- Y2ScGaN4 in #119: vdW-DF2 theoretical band gap E_g 0.77 eV
- Sc6Bi2SbTe3 in #12, (001) in-plane biaxial strain of -3%: HSE theoretical band gap E_g 0.00 eV